[MACE-MPA-0 (machine-learned potential)] Ru3MoLi4P4 (Amm2): G_Hill = 31.13 GPa, Young's modulus E in the Hill approximation = 80.88 GPa